r²SCAN+rVV10 run on samarium(III) bromide in Cmcm, T/K = 600 finished: median group velocity of heat-carrying phonons along the direction of highest thermal conductivity = 1.6 km/s, median phonon lifetime (heat-carrying modes, κ_max direction) = 4.0 ps